A C atom (in C8H18MoN2; bonded to N and 3 C; one of 2 alike) of the adsorbed product of the step O-Mo(NtBu)2(NMe2)* + H → O-Mo(NtBu)2* + HNMe2 (earlier: Mo(NtBu)2(NMe2)2 binds at O-H and loses NMe2 as HNMe2) on α-cristobalite SiO2(101) slab with single (Q3) silanols at a coverage of 4.9 nm⁻² (at a coverage of 0.61/nm²) was studied in PBEsol ΔSCF on r²SCAN+rVV10 geometries (remark: not checked against measurements; the product may have lower forms), where its core-level C 1s binding-energy shift (relative to C bonded to N and 3 C in gaseous Mo(NtBu)2(NMe2)2) equals 0.12 eV.
Within r2SCAN, polar orthorhombic ZrO2 with Ce substituting for 6.25% of the cations ((111)-oriented film at -3% epitaxial strain, biaxial, one Zr30Ce2O64 special quasirandom structure, uniform switching in which polar layers become spacers and vice versa) (remark: the same calculation in r2SCAN+rVV10 missed its lab check; real films switch at far lower fields) is found to have an intrinsic coercive field from the path's steepest slope (forward) of 7.9 MV/cm and an intrinsic coercive field from the path's steepest slope (backward) of 7.9 MV/cm.